Calculated properties

| formula | space group | theory | result |
|---|---|---|---|
| K2Na2CeS4 | #12 | r2SCAN+rVV10 | electron DOS effective mass 35 m_e; effective density of states in the conduction band at 300 K 5.1e+21 per cm³; energy offset of the second conduction band from the first 0.01 eV; hole effective mass 3.5 m_e; mh* (DOS) 4.9 m_e; effective density of states in the valence band at 300 K 2.7e+20 per cm³ |
| CrTa4Te4 | #55 | r2SCAN+rVV10 | 3d-projected local density of states at the Fermi level per eV per chromium atom 0.25; 5d-projected local density of states at the Fermi level per eV per tantalum atom 0.29; 5s-projected local density of states at the Fermi level per eV per tellurium atom 0.002; 5p-projected local density of states at the Fermi level per eV per tellurium atom 0.067 |